Task: estimate the hybrid DFT (HSE06) result for a Sn–Ti defect pair (Sn_{Hf}–Ti_{Hf}) in monoclinic HfO2 (charge -1, spin 1/2, about C1 symmetry, nucleus: O with 1 Hf at 2.01 Å, 1 Sn at 2.02 Å and 1 Ti at 2.06 Å, 2.06 Å from the atom with the most spin).
Answer: a_iso(¹⁷O) 2.91 MHz, anisotropic part b of the ¹⁷O hyperfine interaction (A∥ = a_iso + 2b) -0.63 MHz, ¹⁷O quadrupolar coupling constant C_Q -3.05 MHz, quadrupolar asymmetry parameter η_Q 0.50, atomic spin population (Voronoi partitioning) 0.002 electrons and p contribution to the site's PAW-sphere spin magnetisation -0.008 electrons

Task: estimate the PBEsol on HSE06 geometries result for a Mg–P defect pair (Mg_{Si}–P_{Si}) in β-Si3N4 in P63/m, No. 176 (charge +1, spin 1, about C1 symmetry, nucleus: Si with 4 N at 1.72 to 1.74 Å, 3.54 Å from the atom with the most spin).
Answer: atomic spin population (Voronoi partitioning) 0.003 electrons

Task: estimate the one-shot HSE06 on r²SCAN+rVV10 orbitals and geometries result for a vacuum-separated Hf0.5Zr0.5O2 (001) slab containing 6 cation layers and constructed from the monoclinic structure (space group P21/c) (Hf and Zr in alternate planes, 2×1 cell, bare, doped with 1 Ce for Hf per 53 Å² cell, dopants in the middle layers) (remark: not checked against measurements).
Answer: doping energy per Ce atom, fluorite CeO2 source and m-HfO2 sink 0.616 eV per Ce

Task: estimate the HISS result for an O interstitial near where Al2SiO5 meets the (0001) face of GaN (0.4 Å into the amorphous Al2SiO5 from interface 2, the N face, (000-1), of GaN against Al2SiO5, bonded to 1 H + 1 N at charge 0, bonded to 2 Al at charge -2, Fermi level at the VBM of GaN, against O2 molecules) (remark: one site in one model; the defect moves or rebonds away from this site; not checked against measurements).
Answer: ΔE_f, charge state 0 0.27 eV

Q: What does r²SCAN+rVV10 give for an F atom (in F5W; bonded to W; accepting an H bond from O; one of 4 alike) of the adsorbed product of the step O-H* + WF6 → O-WF5* + HF on hydroxylated rutile SnO2(110), with 4.7 terminal OH and 4.7 bridging OH per nm² (coverage 0.78 per nm²) (remark: the product may have lower forms)?
A: The bond length d(F-W) is 1.88 Å, the d(H···A) of the H-bond accepted from O is 1.94 Å and the perpendicular height above the outermost heavy atom of the adsorbate-free substrate is 2.0 Å.

Q: What does DFT (PBEsol) give for the band of the antisymmetric C-H stretch of CH3 bonded to three Mo (one mode per cell) at the reacting site after the step Pt(MeCp)Me3 → Pt(MeCp)Me2* + Me* on clean Mo(110) (simulation cell of 1.1 nm²) (remark: not checked against measurements; other bonds also changed, which the equation doesn't show; the product may have lower forms)?
A: The I_IR per cell (E ⊥ surface) is 0.0 km/mol.

Q: What does r²SCAN ΔSCF on r²SCAN+rVV10 geometries give for a C atom (bonded to H, O and 2 C; C-O 1.44 Å, C-C 1.51 Å; one of 3 alike) of intact adsorbed Ti(OiPr)4 on bare Cu(111) (coverage 0.67 per nm²) (remark: not checked against measurements)?
A: The core-level C 1s binding-energy shift (relative to C bonded to H, O and 2 C in gaseous Ti(OiPr)4, after adding the adsorbate-free surface's work function) is -0.45 eV, the initial-state part of the C 1s shift (relative to C bonded to H, O and 2 C in gaseous Ti(OiPr)4, after adding the adsorbate-free surface's work function) is 1.59 eV and the final-state (screening) part of the C 1s shift (relative to C bonded to H, O and 2 C in gaseous Ti(OiPr)4, after adding the adsorbate-free surface's work function) is -2.04 eV.

Task: estimate the ωB97M-V/SMD//B3LYP-D4 result for the first transition state in the aqueous cleavage of the Al-O bond of AlF2(H2O)-OAl(OH)2(H2O) (a cluster model of Al2O3) by HF2⁻ (3 further explicit waters, etchant at 1 mol/L, a path on which the metal first binds the new group; at this point: Al-F forms and 2 H transfers).
Answer: WBI of the Al–O bond to the leaving group 0.38, central Al atomic charge (IAO) 1.51 e, partial charge on the leaving oxygen from intrinsic atomic orbital analysis -0.91 e and Wiberg bond index of the forming Al–F bond 0.12

Task: estimate the HSE06 on r²SCAN geometries result for GaP (F-43m) with Te on 6.25% of the P sites (1.5×10²¹ cm⁻³) (periodic array of neutral dopants, at the undoped r2SCAN lattice, no spin-orbit coupling) (remark: not checked against measurements; the sampled k-points may miss some valleys).
Answer: Fermi level position with respect to the conduction band edge (E_F − E_c) 0.436 eV

Task: estimate the DFT (r2SCAN) result for an In atom (bonded to 5 O; 2.58 Å from the defect) at interstitial H (charge +1; as a hydroxyl; nearest metals In at 2.6 Å, In at 2.7 Å, In at 2.7 Å, In at 2.8 Å and In at 2.9 Å) in amorphous In-Zn-O with In:Zn = 1:1 (remark: not checked against measurements; a learned potential made the glass; without the cell's charged background, about 0.2 eV higher per unit of positive charge; with the core hole its sign may differ).
Answer: initial-state ΔBE(In 1s) vs. the In mean in the defect-free film 0.12 eV and In 1s BE shift (initial state only, same atom, defective minus pristine) 0.27 eV

Task: estimate the finite-field PBEsol result for those unreacted N-H bonds that were held in place (4 per cell) around the step O-H* + MoO2Cl2 → O-MoO2Cl* + HCl on OH/H-terminated AlN(10-10) (one OH on each surface Al, one H on each surface N) (simulation cell of 0.9 nm²) (remark: not checked against measurements; each bond is taken as a local mode).
Answer: total IR absorption intensity of these bonds' stretches in the step's initial state (E-field along the surface normal) 82 km/mol

Q: What does r²SCAN+rVV10 give for the band of the Hf-O stretch of OH bonded to Hf (mixed with the motion of the slab's own bonds; 3 modes per cell) at the reacting site before the step O-H* + O-Hf(OH)3* → (O)2Hf(OH)2* + H2O (earlier: HfCl4 binds at O-H and loses Cl as HCl, then H2O replaces the grafted group's Cl with OH, releasing HCl (three times)) on surface-hydroxylated α-Al2O3(0001) with bridge-bonded OH at an areal density of 15.3 nm⁻² (simulation cell of 1.4 nm²) (remark: less sure, as it couples to atoms that were held)?
A: The band composition (share of the assigned motion) is 29 %.